DFT results

Q: What does r2SCAN give for the monoclinic Cu₂RbFrTe₂(010) surface [Cm] (d_slab = 8.7 Å)?
A: The E_vac − E_CBM is 2.09 eV.

Q: What does N12-SX give for the tetragonal SnMg₂SiP₄(100) surface [I-4] (d_slab = 8.7 Å)?
A: The E_vac − E_CBM is 3.52 eV.